DFT results

crystal & system & functional & remark & result \\
\hline
α-cristobalite SiO2(101) with 4.9 single silanols per nm² & reaction Ru(tmm)(CO)3 → Ru(tmm)(CO)2* + CO (Ru(tmm)(CO)3 = tricarbonyl(trimethylenemethane)ruthenium), 1.63 nm² cell & HSE06-D3(BJ)//r2SCAN+rVV10 & not checked against measurements & reaction energy (from the separated reactants to the adsorbed products) 0.75 eV; reaction energy (from the separated reactants to the separated products) 0.84 eV; desorption energy of the gaseous product 0.09 eV \\
clean Mo(110) & reaction [C6H5N]H* + InCp → [C6H5N]In* + CpH (InCp = (cyclopentadienyl)indium) at a full inhibitor layer of aniline (bound by aniline → C6H6N* + ½ H2; 2.6 per nm²), 1.54 nm² cell & rev-vdW-DF2//r2SCAN+rVV10 & not checked against measurements & reaction energy (from the separated reactants to the adsorbed products) 0.43 eV; reaction energy (from the separated reactants to the separated products) 0.87 eV \\
2×1 reconstruction of Si(100) with one OH and one H coadsorbed on each dimer and OH at the same end of every dimer in a row & reaction O-H* + Hf(MeCp)2Me(OMe) → O-Hf(MeCp)2(OMe)* + CH4 (Hf(MeCp)2Me(OMe) = methoxo(methyl)bis(methylcyclopentadienyl)hafnium), 1.18 nm² cell & r2SCAN+rVV10 & not checked against measurements & reaction energy (from the separated reactants to the adsorbed products) -2.79 eV; reaction energy (from the separated reactants to the separated products) -2.62 eV; desorption energy of the gaseous product 0.17 eV \\
bare Cu(111) & reaction [C5H4N]* + HfCp2Me2 → Me* + [C5H4N]Hf(C5H5)2Me* (HfCp2Me2 = bis(cyclopentadienyl)dimethylhafnium) at a full inhibitor layer of pyridine (bound by pyridine → C5H4N* + ½ H2; 4.7 per nm²), less one molecule per cell,, 1.48 nm² cell & rev-vdW-DF2//r2SCAN+rVV10 & not checked against measurements & reaction energy (from the separated reactants to the adsorbed products) 1.21 eV \\